Simulation summary

The (110) surface of Sc8FeCu2 (C2/m) (13.4 Å film) was studied in hybrid DFT (HSE06), where its electron work function equals 3.17 eV.
Within r²SCAN+rVV10, the (110) surface of LiTaCoGa (F-43m) (6.2 Å film) is found to have an electron work function of 3.58 eV.
The (001) surface of Li4IrO5 (I4/m) (7.8 Å film) was studied in DFT (PBEsol), where its electron work function equals 4.68 eV.
a (110)-oriented Ti3Hf2CN4 surface (I4mm, No. 107) (thickness t = 4.4 Å) was studied in rMS-RPBEl, where its electron work function equals 2.67 eV.
Within DFT (r2SCAN), the (11-20) surface of Co2AgAl4 (R-3m) (5.6 Å film) (remark: doubtful) is found to have an electron work function of 4.21 eV.
a (010)-oriented Al5Ti surface (C2/m, No. 12) (thickness t = 17.1 Å) was studied in rev-vdW-DF2, where its electron work function equals 4.10 eV.
Within optPBE-vdW, a (10-10)-oriented AlAgZr surface (P-62m, No. 189) (thickness t = 17.6 Å) is found to have an electron work function of 3.91 eV.
Within r²SCAN+SOC, a (001)-oriented Ti4HfC2N3 surface (C2/m, No. 12) (thickness t = 4.8 Å) is found to have an electron work function of 3.93 eV.
a (100)-oriented SnPd2Ca surface (Pna21, No. 33) (thickness t = 3.7 Å) was studied in DFT (LDA), where its electron work function equals 3.13 eV.
Within DFT (PBEsol), the (110) surface of Fe2Pt5Ni3 (P4/mmm) (7.6 Å film) is found to have an electron work function of 5.25 eV.
a (110)-oriented NiTaTi2 surface (P4/mmm, No. 123) (thickness t = 6.3 Å) was studied in SOGGA, where its electron work function equals 4.33 eV.
Within HSE12s, a (11-20)-oriented ZrSc2N3 surface (P-3m1, No. 164) (thickness t = 9.5 Å) is found to have an electron work function of 2.23 eV.
A Sn_Hf center (12-fold site) in a sheet of HfSTe (1 in every 12 substituted) was studied in DFT (r2SCAN) (remark: doubtful), where its electron work function equals 5.14 eV.
Within DFT (r2SCAN), a slab model of the (111) surface of Pd3Eu (~7 Å thick, outermost Eu replaced by Sc) is found to have an electron work function of 4.59 eV.
The (11-20) surface of HfTiN2 (R-3m) (4.6 Å film) was studied in DFT (r2SCAN), where its electron work function equals 3.31 eV.
a (110)-oriented Ag2ZrHf surface (P4mm, No. 99) (thickness t = 7.3 Å) was studied in DFT (r2SCAN), where its electron work function equals 4.17 eV.
a (10-11)-oriented Ti2N surface (P-31m, No. 162) (thickness t = 9.7 Å) was studied in DFT (PBEsol), where its electron work function equals 3.04 eV.
The (010) surface of URuB4 (Cmmm) (9.3 Å film) was studied in hybrid DFT (HSE06), where its electron work function equals 3.30 eV.
Within DFT (r2SCAN), the (100) surface of Nb2Co2In (P4/mbm) (10.5 Å film) is found to have an electron work function of 4.14 eV.
The (100) surface of BaPdP (I41md) (8.7 Å film) was studied in WC, where its electron work function equals 2.27 eV.
a (10-10)-oriented HgPo surface (P3121, No. 152) (thickness t = 9.3 Å) was studied in TASK, where its electron work function equals 4.49 eV.
The (10-11) surface of Ag3Ga2 (R-3) (12.0 Å film) was studied in HISS, where its electron work function equals 4.42 eV.
Within hybrid DFT (HSE06), a (100)-oriented ScSrAs surface (I4/mmm, No. 139) (thickness t = 6.6 Å) is found to have an electron work function of 3.00 eV.
Within r²SCAN+rVV10, the (001) surface of VNiGe (P21/m) (13.4 Å film) is found to have an electron work function of 4.56 eV.